DFT results

| formula | space group | system | method | remark | result |
|---|---|---|---|---|---|
| zinc-blende SiGe | F-43m | Cr on Si's site, an ordered alloy, in its lowest form at each charge | HSE06 | not checked against measurements | change in formation energy at a hydrostatic volume change of -1.5% (charge -1, Fermi level at the valence band top) 44 meV; change in formation energy at a hydrostatic volume change of +1.5% (charge -1, Fermi level at the valence band top) -47 meV; change in formation energy at -2% biaxial strain in the (001) plane in the most favourable orientation (charge -1, Fermi level at the valence band top) -191 meV; change in formation energy at +2% biaxial strain in the (001) plane in the most favourable orientation (charge -1, Fermi level at the valence band top) -355 meV; change in formation energy at -1% strain under uniaxial stress along [110] in the most favourable orientation (charge -1, Fermi level at the valence band top) -85 meV; change in formation energy at +1% strain under uniaxial stress along [110] in the most favourable orientation (charge -1, Fermi level at the valence band top) -130 meV |
| cubic Mo₃Al | Pm3̄n | point defect Oᵢ, under 1 bar each of H2O and H2, if no compound forms | PBEsol on rescaled r2SCAN geometries | not checked against measurements | log10 of the solubility in O atoms per host atom (100 °C) -34.5; log10 of the solubility in O atoms per host atom (400 °C) -19.8; log10 of the solubility in O atoms per host atom (800 °C) -12.8 |
| gas-phase reaction SeMe2 + H2O → SeMe(OH) + CH4 | - | - | r2SCAN-D4//PBE0-D3(BJ) | not checked against measurements; the barrier from the reactants' complex may be much higher | activation enthalpy at 298 K (one step, from separated reactants) 315.8 kJ/mol |
| HfO2 | - | recoiling O atom, monoclinic baddeleyite structure, axes a < b < c, β = 99°, bonded to 4 Hf, 192-atom cell at 0 K, kicked along [0.17 -1 0.28], 30° from pointing at a bonded neighbour, on a line that passes 1.1 Å from the Hf atom 1.9 Å ahead | r2SCAN molecular dynamics | this method missed its lab check in oxides; from the kinematics of one head-on collision with a free atom | minimum H ion energy to give the threshold recoil (for any lasting damage) 153 eV; minimum He ion energy to give the threshold recoil (for any lasting damage) 53.4 eV; minimum B ion energy to give the threshold recoil (for any lasting damage) 35.5 eV; minimum F ion energy to give the threshold recoil (for any lasting damage) 34.5 eV; minimum Ar ion energy to give the threshold recoil (for any lasting damage) 41.9 eV; minimum As ion energy to give the threshold recoil (for any lasting damage) 59.0 eV |